DFT results

Compound; Symmetry; Method; Result; experiment
strontium tin oxide (Sr₂Sn₃O₈); #186; the RPA on formation and cohesion (on r2SCAN's orbitals); RPA cohesive energy 4.79 eV per atom; -
P; C2/m; the RPA on formation and cohesion (on r2SCAN's orbitals); "RPA cohesive energy 3.18 eV per atom; formation energy E_f at the RPA level 0.17 eV per atom"; P (phase not stated): cohesive energy 315 kJ/mol (atomisation enthalpy), formation enthalpy -4.2 kcal/mol (relative to solid P4)
Ca3TlN; Pm-3m; the RPA on formation and cohesion (on r2SCAN's orbitals); "RPA cohesive energy 2.98 eV per atom; formation energy E_f at the RPA level -0.643 eV per atom"; -
intermetallic Pd₈In; #139; the RPA on formation and cohesion (on r2SCAN's orbitals); RPA cohesive energy 3.70 eV per atom; -